Simulation summary

Calculations on In2AsN in P4/mmm (at 8 GPa) with PET-OMat-S (machine-learned potential) (remark: without LO-TO splitting) yield a top zone-centre optical mode of 276 cm^-1.